tetragonal GaNaS2 [I-42d, #122] by r2SCAN => formation energy from the elements -1.15 eV per atom
LaGa6Zn [P4/mmm] by PET-MAD-S 1.6 (machine-learned potential) => formation energy from the elements -0.38 eV per atom